When L10 NiFe is calculated with PBEsol, the density of states within about 0.4 eV of the Fermi level is 0.833 states/eV per atom, the spin polarisation near the Fermi level is -20.74 % and the largest spin moment on one atom is 2.565 μB. In the lab, Fe0.5Ni0.5 (alloy, Fm-3m) shows an ordered moment of 2.6 μB (for Fe, neutron diffraction and magnetometry). We ran LDA on a neutral Sc vacancy defect in Y2ScGa2 (#127) (30-site supercell) and found that its density of states within about 0.4 eV of the Fermi level is 1.053 states/eV per atom.